When melt-quenched amorphous N55Si45 (2.714 g/cm3) is calculated with r²SCAN with HSE06's shift (remark: a learned potential made the glass; this method failed a lab check: refractive index), the refractive index at 633 nm is 2.156.